r2SCAN meta-GGA predicts that a missing oxygen atom adjacent to an yttrium dopant on a zirconium site in monoclinic ZrO2 (+1 charge state, on the oxygen site with 3 zirconium neighbors between 2.05 and 2.16 Å) (remark: such values missed their lab check) has an initial-state O 1s core-level shift (CLS, binding-energy scale) from pristine bulk for one atom in the shell 3.1 Å from the defect center, higher in value of the shell's 2 site classes of 0.21 eV, an initial-state O 1s core-level shift (CLS, binding-energy scale) from the perfect lattice for one atom in the shell 3.2 Å from the defect center, ranked 3rd of the shell's 3 site classes by decreasing value of -0.01 eV, an O 1s BE(defective) − BE(pristine), initial state only, single atom, 2nd highest value of 3 kinds of site at 3.2 Å from the defect centre of 0.37 eV, an initial-state O 1s ΔBE referenced to the defect-free host (1 atom, distance to defect center 3.2 Å, algebraic maximum over 3 nonequivalent sites at that distance) of 0.68 eV, an initial-state O 1s core-level binding energy shift relative to the pristine crystal for an atom 3.3 Å from the defect center of 0.18 eV and an initial-state O 1s core-level binding energy shift relative to the pristine crystal for an atom 4.1 Å from the defect center of 0.18 eV.
r2SCAN meta-GGA predicts that an yttrium dopant on a hafnium site adjacent to a tantalum dopant on a hafnium site in ordered Hf0.5Zr0.5O2 [Pc, No. 7] (defect with net charge 0 in the polar orthorhombic polymorph, (001) planes occupied alternately by hafnium and zirconium) (remark: such values missed their lab check) has an initial-state O 1s core-level binding energy shift relative to the pristine crystal for an atom 4.0 Å from the defect center of -0.16 eV.
r2SCAN meta-GGA gives Mg on Hf's site next to Zr on Hf's site in monoclinic HfO2 [P21/c] (charge 0) (remark: such values missed their lab check) an initial-state O 1s core-level shift (CLS, binding-energy scale) from pristine bulk for one atom in the shell 3.8 Å from the defect center, higher in value of the shell's 2 site classes of 0.03 eV and an initial-state O 1s core-level binding energy shift relative to the pristine crystal for an atom 4.8 Å from the defect center of 0.21 eV.
r2SCAN meta-GGA predicts that a sulfur dopant on an oxygen site adjacent to a magnesium dopant on a gallium site in monoclinic Ga2O3 (defect charge +3, 3-fold O site (O–Ga 1.84–1.94 Å) and 6-fold Ga site (Ga–O 1.94–2.07 Å)) (remark: such values missed their lab check) has an initial-state O 1s core-level binding energy shift relative to the pristine crystal for an atom 1.8 Å from the defect center of 3.02 eV, an initial-state O 1s core-level binding energy shift relative to the pristine crystal for an atom 2.3 Å from the defect center of 0.75 eV, an initial-state O 1s core-level binding energy shift relative to the pristine crystal for an atom 2.4 Å from the defect center of 0.39 eV, an O 1s binding energy shift from the defect-free crystal in the initial-state approximation, for one atom 2.5 Å from the defect centre (lower value of 2 site types at this distance) of 0.86 eV, an initial-state O 1s core-level shift (CLS, binding-energy scale) from pristine bulk for one atom in the shell 2.5 Å from the defect center, higher in value of the shell's 2 site classes of 3.37 eV and an O 1s binding energy shift from the defect-free crystal in the initial-state approximation, for one atom 3.1 Å from the defect centre (lower value of 2 site types at this distance) of 0.89 eV.